Relaxed structures from a DFT study of interstitial Cu in Ge4SeS3 (P-1)

They can include metastable forms and reference structures, such as a clean host or a free molecule. Learned potentials proposed many of the starting structures, and made any amorphous part.

A periodic cell (CuGe32S24Se8, charge +2, atomic moments summing to 0.8 μB), relaxed in r2SCAN+rVV10:
65
Lattice="2.3529 -11.3034 -0.0003 -11.5463 -0.0593 -0.0006 -3.515 2.8268 -10.6645" pbc="T T T"
Ge -8.129 -1.717 -9.721
Ge -1.081 -7.445 -9.456
Ge -13.765 -1.823 -9.469
Ge -6.841 -7.506 -9.449
Ge -10.269 -4.691 -9.397
Ge -4.442 -4.685 -9.415
Ge -11.506 1.008 -9.389
Ge -5.708 1.016 -9.408
S -6.852 -5.079 -9.175
S -10.419 -2.254 -9.15
S -4.561 -2.251 -9.157
S -9.23 -7.89 -9.114
S -3.459 -7.874 -9.118
S -12.658 -5.082 -9.102
S -13.871 0.573 -9.089
S -8.105 0.64 -9.124
S -3.975 -5.056 -7.052
Se -7.467 -2.199 -7.112
S -10.951 0.575 -7.053
Se -6.354 -7.841 -6.951
Se -0.588 -7.804 -6.959
S -9.736 -5.064 -7.041
Se -1.718 -2.161 -6.999
S -5.169 0.579 -7.046
Ge -3.834 -7.462 -6.751
Ge -7.359 -4.756 -6.83
Ge -10.757 -1.815 -6.771
Ge -4.967 -1.811 -6.808
Ge -9.618 -7.481 -6.741
Ge -1.601 -4.683 -6.748
Ge -8.584 0.931 -6.734
Ge -2.808 0.977 -6.71
Cu -6.943 -2.942 -4.89
Ge -11.106 -3.944 -4.055
Ge -9.961 -9.547 -4.004
Ge -4.143 -9.524 -4.018
Ge -7.693 -6.778 -4.002
Ge -1.87 -6.792 -4.039
Ge -3.212 -1.089 -3.952
Ge -9.039 -1.025 -3.871
Se -10.913 -6.443 -3.759
Ge -5.23 -4.035 -3.763
Se -12.235 -0.781 -3.762
S -7.57 -9.172 -3.693
S -1.766 -9.195 -3.705
Se -5.147 -6.461 -3.723
Se -6.484 -0.751 -3.664
S -2.983 -3.513 -3.649
S -8.77 -3.447 -3.556
S -0.053 -3.497 -1.676
S -4.628 -9.228 -1.631
S 1.135 -9.167 -1.626
S -8.059 -6.374 -1.61
S -2.247 -6.377 -1.634
S -3.553 -0.678 -1.589
S -5.784 -3.565 -1.471
S -9.392 -0.653 -1.542
Ge -7.063 -9.529 -1.317
Ge -1.263 -9.542 -1.329
Ge -10.438 -6.814 -1.252
Ge -2.366 -3.986 -1.284
Ge -0.212 -1.082 -1.266
Ge -4.592 -6.846 -1.202
Ge -8.183 -4.011 -1.162
Ge -5.887 -1.106 -1.15

A periodic cell (CuGe32S24Se8, charge +2, atomic moments summing to 0.7 μB), relaxed in r2SCAN+rVV10 with forces of up to 0.14 eV/Å left:
65
Lattice="2.3529 -11.3034 -0.0003 -11.5463 -0.0593 -0.0006 -3.515 2.8268 -10.6645" pbc="T T T"
Cu -9.915 -0.283 -10.147
Ge -6.821 -7.463 -9.42
Ge -1.079 -7.396 -9.432
Ge -10.287 -4.681 -9.385
Ge -4.482 -4.632 -9.352
Ge -13.736 -1.824 -9.412
Ge -5.666 1.064 -9.388
Ge -7.838 -1.917 -9.315
S -3.449 -7.846 -9.065
S -12.674 -5.039 -9.064
S -6.883 -5.042 -9.054
S -4.557 -2.2 -9.055
Ge -11.539 1.076 -9.138
S -9.216 -7.892 -9.045
S -10.277 -2.247 -8.968
S -8.043 0.544 -8.975
S -13.827 0.613 -9.014
S -9.748 -5.048 -7.025
S -3.969 -5.029 -6.985
S -5.146 0.621 -7.029
Se -6.337 -7.811 -6.928
Se -0.583 -7.76 -6.928
Se -7.433 -2.204 -6.86
Se -1.716 -2.13 -6.927
S -10.969 0.633 -6.868
Ge -3.822 -7.436 -6.682
Ge -7.368 -4.736 -6.68
Ge -1.584 -4.66 -6.685
Ge -4.936 -1.77 -6.682
Ge -9.633 -7.428 -6.64
Ge -10.797 -1.783 -6.585
Ge -8.584 1.002 -6.597
Ge -2.813 1.039 -6.617
Ge -5.243 -3.915 -4.122
Ge -9.939 -9.506 -3.951
Ge -4.168 -9.45 -3.992
Ge -1.931 -6.716 -3.969
Ge -11.172 -3.868 -4.002
Ge -8.947 -1.049 -3.977
Ge -7.702 -6.736 -3.949
Ge -3.137 -1.064 -3.949
Se -10.971 -6.38 -3.751
Se -6.427 -0.672 -3.796
S -1.794 -9.117 -3.675
Se -5.178 -6.386 -3.733
S -8.809 -3.455 -3.744
S -2.945 -3.474 -3.665
Se -12.179 -0.728 -3.693
S -7.561 -9.134 -3.632
S -5.931 -3.412 -1.707
S -4.639 -9.143 -1.611
S 1.117 -9.106 -1.592
S -8.113 -6.274 -1.593
S -2.305 -6.304 -1.591
S -0.07 -3.463 -1.616
S -9.29 -0.674 -1.602
S -3.562 -0.634 -1.595
Ge -8.327 -3.861 -1.414
Ge -7.025 -9.55 -1.293
Ge -1.275 -9.509 -1.316
Ge -10.483 -6.746 -1.254
Ge -2.445 -3.893 -1.304
Ge -5.95 -0.985 -1.334
Ge -4.674 -6.725 -1.237
Ge -11.658 -1.118 -1.226

A periodic cell (CuGe32S24Se8, charge +1), relaxed in r2SCAN+rVV10 with forces of up to 0.15 eV/Å left:
65
Lattice="2.3529 -11.3034 -0.0003 -11.5463 -0.0593 -0.0006 -3.515 2.8268 -10.6645" pbc="T T T"
Ge -12.563 -7.514 -9.463
Ge -4.587 -4.565 -9.503
Ge -6.833 -7.433 -9.437
Ge -10.243 -4.634 -9.405
Ge -8.047 -1.761 -9.429
Ge -2.259 -1.752 -9.441
Ge -11.467 1.007 -9.389
Ge -5.69 1 -9.388
S -3.41 -7.882 -9.189
S -12.633 -5.08 -9.185
S -9.208 -7.873 -9.115
S -6.93 -5.001 -9.109
S -10.412 -2.218 -9.099
S -4.648 -2.178 -9.111
S -13.861 0.6 -9.095
S -8.086 0.652 -9.087
S -3.895 -5.074 -7.099
S -9.743 -5.046 -7.039
Se -1.756 -2.143 -6.954
S -10.942 0.611 -7.035
S -5.161 0.627 -7.028
Se -6.33 -7.784 -6.95
Se -0.568 -7.775 -6.946
Se -7.541 -2.137 -6.945
Ge -3.792 -7.481 -6.824
Ge -9.591 -7.449 -6.752
Ge -1.478 -4.646 -6.823
Ge -7.376 -4.658 -6.73
Ge -10.79 -1.789 -6.73
Ge -5.035 -1.772 -6.726
Ge -8.569 0.993 -6.719
Ge -2.783 0.999 -6.728
Cu -3.088 -5.265 -4.907
Ge -9.863 -9.574 -4.015
Ge -4.136 -9.471 -3.983
Ge -7.684 -6.786 -3.987
Ge -11.107 -3.903 -3.961
Ge -8.879 -1.103 -3.987
Ge -3.086 -1.053 -4.014
Ge -5.484 -3.773 -3.86
Ge -1.74 -6.811 -3.807
Se -12.113 -0.8 -3.772
Se -6.358 -0.7 -3.761
S -7.493 -9.179 -3.687
S -1.728 -9.136 -3.655
Se -10.875 -6.443 -3.71
Se -5.182 -6.321 -3.699
S -8.746 -3.512 -3.666
S -3.072 -3.451 -3.558
S -4.589 -9.166 -1.613
S 1.231 -9.195 -1.629
S -8.038 -6.335 -1.602
S -0.016 -3.498 -1.589
S -9.251 -0.691 -1.611
S -3.478 -0.681 -1.629
S -2.233 -6.354 -1.507
S -5.878 -3.465 -1.522
Ge -6.985 -9.576 -1.32
Ge -1.143 -9.595 -1.267
Ge -8.257 -3.91 -1.288
Ge -11.627 -1.125 -1.265
Ge -5.879 -1.035 -1.256
Ge -10.356 -6.85 -1.198
Ge -4.644 -6.77 -1.205
Ge -2.359 -3.924 -1.17

A periodic cell (CuGe32S24Se8, charge +1), relaxed in r2SCAN+rVV10:
65
Lattice="2.3529 -11.3034 -0.0003 -11.5463 -0.0593 -0.0006 -3.515 2.8268 -10.6645" pbc="T T T"
Cu -2.943 -5.753 -10.188
Ge -6.81 -7.464 -9.432
Ge -10.269 -4.642 -9.404
Ge -8.05 -1.785 -9.447
Ge -2.264 -1.789 -9.439
Ge -11.457 0.967 -9.361
Ge -5.711 1.008 -9.394
Ge -12.447 -7.623 -9.307
Ge -4.626 -4.522 -9.174
S -9.189 -7.905 -9.093
S -10.426 -2.238 -9.098
S -4.669 -2.182 -9.06
S -13.86 0.566 -9.067
S -8.1 0.635 -9.085
S -3.347 -7.846 -9.033
S -12.634 -5.166 -8.973
S -6.911 -5.016 -9.044
S -9.765 -5.067 -7.041
S -10.937 0.581 -6.992
S -5.184 0.644 -7.023
Se -6.327 -7.82 -6.941
S -4.052 -4.982 -6.897
Se -7.573 -2.146 -6.935
Se -1.77 -2.143 -6.946
Se -0.504 -7.847 -6.849
Ge -9.545 -7.467 -6.715
Ge -3.849 -7.406 -6.651
Ge -10.8 -1.834 -6.714
Ge -5.08 -1.738 -6.653
Ge -2.793 0.929 -6.681
Ge -8.548 0.955 -6.702
Ge -7.427 -4.659 -6.646
Ge -1.668 -4.629 -6.591
Ge -9.841 -9.639 -4.131
Ge -4.214 -9.539 -3.999
Ge -7.713 -6.801 -3.959
Ge -1.983 -6.727 -3.972
Ge -11.106 -3.893 -4
Ge -5.336 -3.881 -3.967
Ge -8.868 -1.158 -3.973
Ge -3.1 -1.11 -3.957
S -1.844 -9.143 -3.771
Se -10.997 -6.42 -3.84
Se -12.12 -0.819 -3.758
Se -6.364 -0.755 -3.758
S -7.529 -9.214 -3.692
Se -5.202 -6.409 -3.742
S -8.727 -3.559 -3.688
S -2.953 -3.513 -3.668
S 1.039 -9.112 -1.728
S -4.651 -9.194 -1.612
S -8.118 -6.38 -1.598
S -2.308 -6.349 -1.581
S -5.807 -3.541 -1.6
S -0.027 -3.509 -1.612
S -9.245 -0.739 -1.6
S -3.496 -0.665 -1.598
Ge -1.356 -9.538 -1.437
Ge -10.525 -6.707 -1.37
Ge -7.036 -9.625 -1.322
Ge -4.697 -6.781 -1.26
Ge -8.201 -3.95 -1.325
Ge -2.418 -3.921 -1.321
Ge -11.62 -1.149 -1.262
Ge -5.864 -1.122 -1.262

A periodic cell (CuGe32S24Se8, atomic moments summing to 0.6 μB), relaxed in r2SCAN+rVV10 with forces of up to 0.15 eV/Å left:
65
Lattice="2.3529 -11.3034 -0.0003 -11.5463 -0.0593 -0.0006 -3.515 2.8268 -10.6645" pbc="T T T"
Ge -6.85 -7.416 -9.492
Ge -8.059 -1.746 -9.48
Ge -1.192 -7.382 -9.431
Ge -4.567 -4.593 -9.368
Ge -2.27 -1.715 -9.427
Ge -11.463 1.004 -9.441
Ge -5.742 1.09 -9.427
S -9.197 -7.898 -9.307
Ge -10.309 -4.584 -9.334
S -3.581 -7.803 -9.152
S -10.438 -2.129 -9.173
S -13.875 0.64 -9.156
S -12.749 -4.986 -9.127
S -6.961 -4.983 -9.129
S -4.643 -2.166 -9.131
S -8.114 0.667 -9.145
Cu -10.081 -7.038 -7.48
S -10.97 0.68 -7.073
S -5.196 0.662 -7.08
Se -6.457 -7.775 -6.991
Se -0.781 -7.731 -6.991
S -4.04 -4.982 -7.022
S -9.857 -4.836 -7.008
Se -7.53 -2.116 -6.99
Se -1.76 -2.079 -6.959
Ge -3.926 -7.404 -6.762
Ge -10.788 -1.729 -6.796
Ge -5.038 -1.722 -6.774
Ge -8.602 1.021 -6.771
Ge -2.832 1.096 -6.784
Ge -7.491 -4.648 -6.75
Ge -1.664 -4.613 -6.745
Ge -9.611 -7.601 -5.265
Ge -11.051 -3.841 -4.065
Ge -4.121 -9.502 -4.012
Ge -2.026 -6.71 -4.025
Ge -5.325 -3.876 -4.02
Ge -8.837 -1.139 -4.021
Ge -3.136 -1.01 -4.015
Ge -7.565 -6.867 -3.823
Se -5.024 -6.408 -3.762
Se -12.118 -0.731 -3.806
Se -6.326 -0.736 -3.796
Ge -9.643 -9.58 -3.716
S -1.731 -9.099 -3.72
S -8.692 -3.562 -3.722
S -2.965 -3.415 -3.71
Se -11.01 -6.372 -3.618
S -7.333 -9.246 -3.526
S -0.022 -3.481 -1.678
S -4.471 -9.199 -1.604
S -2.264 -6.26 -1.626
S -5.797 -3.523 -1.647
S -9.186 -0.802 -1.622
S -3.489 -0.606 -1.64
S 1.203 -9.142 -1.527
S -8.038 -6.371 -1.537
Ge -2.417 -3.841 -1.357
Ge -1.276 -9.497 -1.346
Ge -8.183 -3.907 -1.326
Ge -11.566 -1.151 -1.259
Ge -5.857 -1.097 -1.293
Ge -4.613 -6.768 -1.236
Ge -6.799 -9.723 -1.052
Ge -10.35 -6.812 -1.029

A periodic cell (CuGe32S24Se8, charge +1), relaxed in r2SCAN+rVV10:
65
Lattice="2.3529 -11.3034 -0.0003 -11.5463 -0.0593 -0.0006 -3.515 2.8268 -10.6645" pbc="T T T"
Ge -6.853 -7.428 -9.413
Ge -1.064 -7.404 -9.404
Ge -2.229 -1.744 -9.394
Ge -4.506 -4.606 -9.341
Ge -7.895 -1.819 -9.273
Ge -11.482 0.988 -9.332
Ge -5.691 1.031 -9.336
Ge -10.211 -4.734 -9.226
S -9.218 -7.893 -9.062
S -3.442 -7.849 -9.081
S -12.644 -5.048 -9.058
S -6.917 -5.002 -9.068
S -13.876 0.611 -9.051
S -8.083 0.604 -9.053
S -4.599 -2.194 -9.046
S -10.289 -2.311 -8.936
S -3.974 -5.019 -6.992
S -10.953 0.638 -6.966
S -5.165 0.637 -6.972
Se -6.336 -7.811 -6.934
Se -0.559 -7.768 -6.904
S -9.713 -5.094 -6.884
Se -1.764 -2.12 -6.898
Se -7.472 -2.174 -6.805
Ge -9.581 -7.5 -6.668
Ge -3.815 -7.429 -6.715
Ge -7.33 -4.712 -6.671
Ge -1.596 -4.652 -6.699
Ge -4.971 -1.761 -6.659
Ge -8.558 0.972 -6.695
Ge -2.791 1.015 -6.678
Ge -10.867 -1.714 -6.515
Ge -5.299 -3.908 -4.051
Ge -4.065 -9.554 -4.019
Ge -9.902 -9.539 -3.957
Ge -7.644 -6.798 -4.039
Ge -1.853 -6.804 -4.006
Ge -11.179 -3.91 -3.97
Ge -8.886 -1.043 -3.959
Ge -3.111 -1.105 -3.947
Se -5.129 -6.434 -3.825
S -1.702 -9.194 -3.66
Se -10.929 -6.426 -3.685
S -8.817 -3.458 -3.749
S -2.961 -3.509 -3.654
Se -12.126 -0.772 -3.736
Se -6.35 -0.754 -3.691
S -7.521 -9.173 -3.649
S -8.108 -6.234 -1.658
S -5.922 -3.505 -1.679
S -4.578 -9.199 -1.618
S 1.194 -9.16 -1.571
S -2.29 -6.351 -1.604
S -0.061 -3.496 -1.582
S -9.261 -0.678 -1.571
S -3.466 -0.698 -1.562
Ge -4.568 -6.861 -1.405
Ge -8.369 -3.784 -1.43
Ge -7.003 -9.561 -1.291
Ge -1.2 -9.577 -1.28
Ge -2.451 -3.908 -1.295
Ge -10.456 -6.814 -1.181
Ge -11.643 -1.131 -1.225
Ge -5.837 -1.08 -1.188
Cu -6.212 -5.478 -0.486

A periodic cell (CuGe32S24Se8, charge +2, atomic moments summing to 0.8 μB), relaxed in r2SCAN+rVV10:
65
Lattice="2.3529 -11.3034 -0.0003 -11.5463 -0.0593 -0.0006 -3.515 2.8268 -10.6645" pbc="T T T"
Ge -12.559 -7.494 -9.4
Ge -6.818 -7.446 -9.42
Ge -2.238 -1.75 -9.404
Ge -4.489 -4.623 -9.345
Ge -7.95 -1.811 -9.293
Ge -11.476 0.977 -9.328
Ge -5.676 0.997 -9.337
Ge -10.226 -4.686 -9.249
S -9.188 -7.889 -9.065
S -3.395 -7.876 -9.1
S -12.608 -5.067 -9.06
S -13.879 0.601 -9.059
S -8.086 0.591 -9.054
S -6.868 -5.031 -9.026
S -4.597 -2.218 -9.027
S -10.338 -2.274 -8.911
Se -6.302 -7.831 -6.954
S -3.931 -5.056 -7.018
S -5.166 0.616 -6.968
Se -0.529 -7.789 -6.902
S -9.695 -5.097 -6.938
Se -7.483 -2.192 -6.852
Se -1.79 -2.136 -6.909
S -10.977 0.672 -6.946
Ge -9.554 -7.505 -6.694
Ge -3.778 -7.466 -6.742
Ge -7.327 -4.715 -6.664
Ge -1.569 -4.663 -6.693
Ge -8.572 0.962 -6.679
Ge -2.784 0.987 -6.681
Ge -4.983 -1.779 -6.649
Ge -10.948 -1.653 -6.362
Ge -4.047 -9.569 -4.04
Ge -9.906 -9.502 -3.98
Ge -7.669 -6.779 -4.049
Ge -1.851 -6.805 -4.03
Ge -5.322 -3.885 -4.042
Se -5.148 -6.421 -3.871
Ge -11.195 -3.889 -3.949
Ge -3.144 -1.077 -3.942
Ge -8.882 -1.03 -3.933
Se -12.143 -0.742 -3.762
S -1.695 -9.189 -3.655
S -7.524 -9.144 -3.659
Se -10.944 -6.395 -3.66
S -2.987 -3.488 -3.657
S -8.829 -3.444 -3.719
Se -6.348 -0.763 -3.674
S -8.1 -6.227 -1.659
S -5.921 -3.54 -1.66
S -4.585 -9.171 -1.633
S 1.204 -9.152 -1.588
S -2.322 -6.332 -1.627
S -0.103 -3.476 -1.582
S -9.271 -0.656 -1.563
S -3.456 -0.701 -1.559
Ge -4.581 -6.85 -1.495
Ge -8.36 -3.79 -1.407
Ge -1.188 -9.573 -1.268
Ge -7.008 -9.53 -1.3
Ge -2.494 -3.891 -1.309
Ge -10.438 -6.818 -1.156
Ge -11.654 -1.106 -1.233
Ge -5.826 -1.102 -1.166
Cu -6.178 -5.562 -0.399

A periodic cell (CuGe72S54Se18, charge +1), relaxed in r2SCAN+rVV10:
145
Lattice="6.8548 8.5378 -10.6638 6.9353 8.5062 10.6651 10.3842 -8.4173 -10.6642" pbc="T T T"
Ge 14.432 1.234 -17.538
Cu 15.912 -0.22 -16.466
Ge 13.09 4.744 -14.623
Ge 18.855 4.768 -14.62
Ge 14.103 -0.865 -14.515
Ge 16.417 1.969 -14.516
Se 14.396 -3.391 -14.391
Se 13.235 2.208 -14.387
Se 18.961 2.239 -14.393
S 16.497 -0.442 -14.253
S 15.456 5.113 -14.311
S 21.225 5.137 -14.331
S 12.587 5.061 -12.262
S 18.357 5.095 -12.253
S 11.47 -3.413 -12.24
S 13.703 -0.565 -12.153
S 10.302 2.234 -12.247
S 16.042 2.31 -12.156
Ge 10.198 4.659 -11.976
Ge 11.317 -0.99 -11.929
Ge 13.653 1.869 -11.87
Ge 15.96 4.733 -11.934
Ge 12.538 7.483 -11.925
Ge 18.303 7.51 -11.921
Ge 10.465 -7.311 -9.509
Ge 21.983 6.88 -9.468
Ge 12.827 -4.515 -9.366
Ge 9.301 -1.696 -9.414
Ge 15.064 -1.63 -9.421
Ge 11.637 1.134 -9.354
Ge 17.394 1.18 -9.362
Ge 8.165 3.909 -9.448
Ge 13.911 4.006 -9.416
Ge 19.688 4.024 -9.421
Ge 10.54 6.776 -9.405
Ge 16.247 6.832 -9.367
S 8.15 6.341 -9.179
S 21.86 9.31 -9.163
S 10.431 -4.921 -9.083
S 12.702 -2.097 -9.07
S 9.249 0.718 -9.065
S 15.009 0.783 -9.055
S 11.535 3.56 -9.08
S 17.313 3.596 -9.072
S 13.864 6.426 -9.07
S 19.63 6.454 -9.087
S 10.376 9.205 -9.091
S 16.114 9.257 -9.084
S 5.322 6.311 -7.102
S 7.563 -4.971 -7.016
S 6.381 0.693 -7.006
S 12.149 0.71 -6.998
S 10.992 6.362 -7.025
S 16.784 6.407 -7
Se 7.502 9.161 -7.028
Se 18.952 9.29 -6.955
Se 9.789 -2.11 -6.924
Se 15.558 -2.038 -6.943
Se 8.628 3.569 -6.944
Se 14.392 3.618 -6.932
Se 13.205 9.268 -6.943
Ge 7.75 6.606 -6.835
Ge 9.964 -4.635 -6.71
Ge 6.504 -1.705 -6.7
Ge 12.301 -1.695 -6.699
Ge 8.757 1.037 -6.702
Ge 14.52 1.088 -6.689
Ge 5.371 3.885 -6.698
Ge 11.141 3.958 -6.714
Ge 16.904 3.998 -6.703
Ge 13.362 6.74 -6.706
Ge 19.15 6.745 -6.715
Ge 10.017 9.611 -6.719
Ge 15.702 9.675 -6.714
Ge 8.458 -1.026 -3.961
Ge 14.227 -0.997 -3.964
Ge 5.052 1.876 -3.965
Ge 10.826 1.881 -3.969
Ge 16.598 1.922 -3.971
Ge 7.292 4.64 -3.951
Ge 13.057 4.655 -3.961
Ge 9.631 7.529 -3.957
Ge 15.407 7.572 -3.964
Ge 14.243 13.224 -3.972
Ge 18.825 4.688 -3.939
Ge 11.86 10.31 -3.95
Ge 17.648 10.328 -3.939
Se 5.192 -0.654 -3.743
Se 10.967 -0.646 -3.741
S 7.422 2.243 -3.671
S 13.197 2.25 -3.682
S 18.969 2.286 -3.667
Se 9.8 5.005 -3.744
Se 15.566 5.046 -3.739
S 11.995 7.905 -3.669
Se 14.374 10.696 -3.74
S 16.618 13.58 -3.666
S 17.777 7.929 -3.644
S 2.286 -0.645 -1.601
S 8.055 -0.609 -1.595
S 13.826 -0.587 -1.593
S 4.553 2.185 -1.599
S 10.334 2.204 -1.598
S 16.094 2.228 -1.602
S 6.879 5.013 -1.576
S 12.644 5.057 -1.589
S 9.168 7.848 -1.58
S 14.909 7.879 -1.597
S 11.459 10.714 -1.585
S 13.744 13.527 -1.606
Ge 2.166 1.775 -1.315
Ge 7.946 1.808 -1.309
Ge 13.702 1.839 -1.328
Ge 10.273 4.619 -1.252
Ge 16.033 4.646 -1.256
Ge 12.527 7.479 -1.308
Ge 14.857 10.296 -1.255
Ge 11.356 13.137 -1.316
Ge 13.704 15.945 -1.273
Ge 4.486 4.598 -1.246
Ge 6.835 7.391 -1.175
Ge 9.083 10.28 -1.25
Ge 5.888 1.129 1.223
Ge 11.61 1.178 1.195
Ge 10.473 6.806 1.24
Ge 8.202 3.935 1.29
Ge 13.947 3.988 1.258
Ge 12.795 9.611 1.295
S 5.815 3.545 1.583
S 11.569 3.587 1.581
S 8.091 6.364 1.562
S 13.856 6.389 1.594
S 10.406 9.221 1.59
S 12.711 12.033 1.593
S 2.962 3.467 3.657
S 8.712 3.536 3.657
Se 10.934 6.408 3.73
S 7.541 9.178 3.654
Se 9.792 12.06 3.734
Ge 7.678 6.775 3.939
Ge 5.332 3.855 3.955
Ge 11.081 3.888 3.963
Ge 9.914 9.524 3.961
Ge 9.619 7.448 6.698
Se 6.353 7.811 6.917

A periodic cell (CuGe72S54Se18, charge -1), relaxed in r2SCAN+rVV10:
145
Lattice="6.8548 8.5378 -10.6638 6.9353 8.5062 10.6651 10.3842 -8.4173 -10.6642" pbc="T T T"
Ge 14.507 1.136 -17.429
Ge 14.251 -0.886 -14.645
Ge 16.484 1.857 -14.621
Ge 13.076 4.758 -14.626
Ge 18.859 4.763 -14.628
Se 14.386 -3.432 -14.409
Se 13.209 2.239 -14.39
S 16.615 -0.55 -14.314
S 15.449 5.104 -14.319
S 21.23 5.119 -14.316
S 11.423 -3.307 -12.285
S 13.732 -0.541 -12.288
S 12.581 5.07 -12.25
S 18.359 5.079 -12.254
S 10.297 2.261 -12.244
S 16.078 2.269 -12.246
Ge 11.32 -0.868 -12.005
Ge 10.189 4.68 -11.957
Ge 15.974 4.688 -11.96
Ge 13.697 1.862 -11.909
Ge 12.53 7.481 -11.901
Ge 18.3 7.496 -11.903
Cu 12.953 -3.559 -10.609
Ge 10.788 -7.211 -9.383
Ge 9.335 -1.718 -9.39
Ge 15.04 -1.555 -9.435
Ge 8.157 3.961 -9.395
Ge 13.897 4.006 -9.378
Ge 19.674 4.043 -9.404
Ge 21.934 6.962 -9.365
Ge 12.577 -5.418 -9.282
Ge 11.684 1.099 -9.342
Ge 17.428 1.193 -9.334
Ge 10.554 6.666 -9.284
Ge 16.218 6.827 -9.328
Ge 12.862 9.557 -9.327
S 12.696 -1.781 -9.209
S 10.142 -4.856 -9.102
S 9.284 0.712 -9.067
S 17.309 3.602 -9.054
S 8.126 6.37 -9.06
S 19.56 6.43 -9.055
S 21.685 9.281 -9.074
S 15.064 0.859 -9.035
S 11.543 3.556 -9.037
S 13.828 6.426 -9.023
S 10.541 9.053 -8.961
S 16.123 9.23 -9.034
Se 15.531 -2.06 -6.952
S 6.411 0.672 -7
S 12.178 0.715 -6.963
S 5.203 6.358 -7.019
S 16.728 6.397 -6.967
S 7.467 -4.961 -6.947
Se 9.796 -2.076 -6.917
Se 8.629 3.552 -6.909
Se 14.385 3.623 -6.885
S 11.008 6.308 -6.921
Se 7.501 9.212 -6.912
Ge 12.336 -1.728 -6.839
Se 13.252 9.244 -6.838
Se 18.912 9.285 -6.849
Ge 9.857 -4.623 -6.749
Ge 6.548 -1.739 -6.73
Ge 8.788 1.025 -6.707
Ge 14.541 1.09 -6.667
Ge 11.144 3.904 -6.674
Ge 5.361 3.961 -6.729
Ge 16.89 4.001 -6.689
Ge 7.571 6.689 -6.712
Ge 19.096 6.763 -6.687
Ge 15.759 9.643 -6.669
Ge 13.378 6.706 -6.64
Ge 10.013 9.508 -6.565
Ge 14.237 -1.017 -3.966
Ge 5.086 1.842 -3.998
Ge 10.827 1.872 -3.951
Ge 16.559 1.931 -3.965
Ge 18.833 4.712 -4.006
Ge 15.377 7.584 -3.956
Ge 17.625 10.392 -3.956
Ge 8.464 -1.034 -3.945
Ge 7.274 4.612 -3.932
Ge 13.047 4.635 -3.945
Ge 9.624 7.525 -3.928
Ge 11.861 10.305 -3.919
Ge 14.217 13.24 -3.932
Se 5.196 -0.676 -3.728
Se 10.971 -0.657 -3.727
Se 16.734 -0.593 -3.72
S 7.442 2.21 -3.651
S 18.948 2.312 -3.708
Se 9.773 4.996 -3.691
Se 15.55 5.056 -3.701
S 17.75 7.98 -3.684
Se 8.612 10.65 -3.714
Se 14.371 10.708 -3.7
S 13.196 2.237 -3.641
S 11.993 7.897 -3.629
S 16.598 13.596 -3.649
S 2.278 -0.636 -1.584
S 8.053 -0.63 -1.574
S 13.822 -0.612 -1.591
S 4.575 2.152 -1.626
S 10.339 2.181 -1.575
S 16.1 2.236 -1.593
S 12.637 5.054 -1.578
S 9.13 7.848 -1.56
S 14.912 7.896 -1.587
S 11.461 10.709 -1.557
S 13.745 13.551 -1.565
S 6.83 5.02 -1.548
Ge 2.178 1.79 -1.377
Ge 7.956 1.79 -1.284
Ge 13.719 1.806 -1.271
Ge 4.486 4.519 -1.292
Ge 6.733 7.462 -1.276
Ge 12.529 7.473 -1.277
Ge 11.359 13.143 -1.279
Ge 10.273 4.592 -1.206
Ge 15.987 4.64 -1.194
Ge 9.082 10.271 -1.22
Ge 14.861 10.315 -1.216
Ge 13.676 15.986 -1.197
Ge 11.691 1.11 1.308
Ge 8.211 3.9 1.334
Ge 10.47 6.777 1.261
Ge 12.817 9.607 1.315
Ge 14.001 3.913 1.355
S 5.838 3.462 1.593
S 11.577 3.529 1.608
S 8.095 6.337 1.596
S 13.885 6.361 1.581
S 10.427 9.199 1.601
S 12.71 12.031 1.586
S 2.954 3.327 3.658
S 8.723 3.506 3.693
Se 10.965 6.392 3.739
S 7.57 9.163 3.676
Se 9.792 12.045 3.737
Ge 5.315 3.817 3.924
Ge 11.102 3.862 3.962
Ge 7.661 6.75 3.95
Ge 9.943 9.515 3.966
Ge 9.611 7.455 6.721
